DFT results

With r2SCAN+SOC, we obtain for Ag substituting for Pt in Hf5Co2Pt (space group Fmmm) (1 in 4) a density of states within about 0.4 eV of the Fermi energy of 0.858 states/eV per atom.
With DFT (LDA), we obtain for a neutral missing phosphorus atom (v_P) (6-fold site) in Fe6ZrP4 (space group P-6m2) (33-atom simulation cell) a density of states within about 0.4 eV of the Fermi energy of 0.938 states/eV per atom, a spin polarisation of the electronic states near the Fermi level of -8.46 %, a net magnetic moment of the simulation cell (spin only) of 3.006 Bohr magnetons and a max. atomic spin moment ms of 0.991 Bohr magnetons.
With DFT (r2SCAN), we obtain for CuNi2Ru (space group Cm) a density of states within about 0.4 eV of the Fermi energy of 1.108 states/eV per atom, a spin polarisation of the electronic states near the Fermi level of -29.24 % and a max. atomic spin moment ms of 0.772 Bohr magnetons.
With optB88-vdW, we obtain for a gallium atom occupying a germanium lattice site (Ga_Ge) (next to 1 Ge and 3 Sn) in Sn2Ge3C (space group Cm) (1 of 18 replaced) a density of states within about 0.4 eV of the Fermi energy of 0.106 states/eV per atom.
Calculations on a neutral hydrogen interstitial (H_i) in SnGaMg14 (space group Amm2) (32-atom simulation cell) with DFT (LDA) yield a density of states within about 0.4 eV of the Fermi energy of 0.386 states/eV per atom.
Calculations on a neutral missing aluminum atom (v_Al) (next to 6 Al and 6 Ti) in r-Al2Ti (24-atom simulation cell) with DFT-PBEsol yield a density of states within about 0.4 eV of the Fermi energy of 0.528 states/eV per atom.
Calculations on a neutral missing antimony atom (v_Sb) (5-fold site) in CaSb3 (space group C2/m) (32-atom simulation cell) with hybrid DFT (HSE06) yield a density of states within about 0.4 eV of the Fermi energy of 0.173 states/eV per atom.
Calculations on BaRuO3 (space group P63mc) with rVV10+U (remark: doubtful: the cells may be in different spin or electronic states, so their differences needn't come from the stated change) yield a density of states within about 0.4 eV of the Fermi energy of 0.600 states/eV per atom.
Calculations on InZnCa (space group Pnma) with GAM yield a density of states within about 0.4 eV of the Fermi energy of 0.509 states/eV per atom.
Calculations on Sc3InC (space group R-3m) with r2SCAN+SOC (remark: doubtful: the average over energy may be far from the value at the Fermi level itself, and can even change the other way) yield a density of states within about 0.4 eV of the Fermi energy of 0.208 states/eV per atom.
With hybrid DFT (HSE06), we obtain for a silver atom occupying an indium lattice site (Ag_In) in InIr2W (space group P4/mmm) (1 of 8 replaced) a density of states within about 0.4 eV of the Fermi energy of 0.378 states/eV per atom.
With WC, we obtain for PtTi5 (space group P2/m) a density of states within about 0.4 eV of the Fermi energy of 1.339 states/eV per atom.
With r2SCAN+rVV10, we obtain for palladium on a lattice site (Pd_Fe) in bcc Fe (1 of 32 replaced) a density of states within about 0.4 eV of the Fermi energy of 0.685 states/eV per atom, a spin polarisation of the electronic states near the Fermi level of -59.97 %, a net magnetic moment of the simulation cell (spin only) of 83.21 Bohr magnetons and a max. atomic spin moment ms of 2.874 Bohr magnetons.
With HSE12s, we obtain for a gallium atom occupying a tungsten lattice site (Ga_W) in hP12-WB2 (1 of 16 replaced) a density of states within about 0.4 eV of the Fermi energy of 0.227 states/eV per atom.
Calculations on MoTiHfSi6 (space group P2) with DFT (r2SCAN) yield a density of states within about 0.4 eV of the Fermi energy of 0.269 states/eV per atom.
Calculations on a chlorine atom occupying a tellurium lattice site (Cl_Te) (site 2 of 2) in La8Ge3AsTe4 (space group R-3m) (1 of 8 replaced) with DFT-PBEsol yield a density of states within about 0.4 eV of the Fermi energy of 0.313 states/eV per atom.
Calculations on Sc substituting for La in La2RuPt3P4 (space group P-4m2) (1 in 8) with BLYP yield a density of states within about 0.4 eV of the Fermi energy of 0.481 states/eV per atom.
With DFT (r2SCAN), we obtain for a chlorine atom occupying an oxygen lattice site (Cl_O) in NbLa2MgO6 (space group R-3) (1 of 18 replaced) a density of states within about 0.4 eV of the Fermi energy of 0.378 states/eV per atom.
Calculations on a neutral Pt-on-Mg antisite (site 3 of 3) in Mg5MnPt6 (space group Immm) (24-atom cell) with DFT (r2SCAN) yield a density of states within about 0.4 eV of the Fermi energy of 0.282 states/eV per atom, a spin polarisation of the electronic states near the Fermi level of 1.96 %, a net magnetic moment of the simulation cell (spin only) of 9.284 Bohr magnetons and a max. atomic spin moment ms of 4.187 Bohr magnetons.
With DFT (r2SCAN), we obtain for ZnSnBaSb2 (space group Cc) a density of states within about 0.4 eV of the Fermi energy of 0.116 states/eV per atom.
Calculations on SnPdLu (space group P31m) with DFT-PBEsol yield a density of states within about 0.4 eV of the Fermi energy of 0.386 states/eV per atom.
With hybrid DFT (HSE06), we obtain for a gallium atom occupying a gold lattice site (Ga_Au) in SnAuCu (space group I4/mmm) (1 of 10 replaced) a density of states within about 0.4 eV of the Fermi energy of 0.264 states/eV per atom.
With r2SCAN+SOC, we obtain for a neutral La vacancy (site 2 of 2) in La3Rh9P2 (space group P-3m1) (28-atom cell) a density of states within about 0.4 eV of the Fermi energy of 0.773 states/eV per atom.
With HISS, we obtain for Pd20Te7 (space group R-3) a density of states within about 0.4 eV of the Fermi energy of 0.289 states/eV per atom.
Calculations on Rh3RuOs2Ba3P6 (space group F222) with BEEF-vdW yield a density of states within about 0.4 eV of the Fermi energy of 0.392 states/eV per atom.
Calculations on a neutral missing mercury atom (v_Hg) in HgP2 (space group P-3m1) (27-atom simulation cell) with r2SCAN+D3(BJ) yield a density of states within about 0.4 eV of the Fermi energy of 0.043 states/eV per atom.
Calculations on Pd5S2 (space group P-1) with hybrid DFT (HSE06) yield a density of states within about 0.4 eV of the Fermi energy of 0.383 states/eV per atom.
Calculations on an arsenic atom occupying a phosphorus lattice site (As_P) in InNb4C2P (space group P-6m2) (1 of 4 replaced) with DFT-PBEsol yield a density of states within about 0.4 eV of the Fermi energy of 0.400 states/eV per atom.
Calculations on a hafnium atom occupying a titanium lattice site (Hf_Ti) in InIr2Ti (space group I4/mmm) (12.5% Hf-doped) with DFT-PBEsol yield a density of states within about 0.4 eV of the Fermi energy of 0.311 states/eV per atom.
With DFT (r2SCAN), we obtain for La substituting for Ca in CaCuO2 (space group P4/mmm) (1 in 8) a density of states within about 0.4 eV of the Fermi energy of 0.161 states/eV per atom.
With hybrid DFT (HSE06), we obtain for a germanium atom occupying a carbon lattice site (Ge_C) (site 3 of 3) in Ta3Zr2C5 (space group C2/m) (1 of 15 replaced) a density of states within about 0.4 eV of the Fermi energy of 0.229 states/eV per atom.
Calculations on Al2Cu7Co (space group Pm) with vdW-DF yield a density of states within about 0.4 eV of the Fermi energy of 0.472 states/eV per atom, a spin polarisation of the electronic states near the Fermi level of -23.49 % and a max. atomic spin moment ms of 0.818 Bohr magnetons.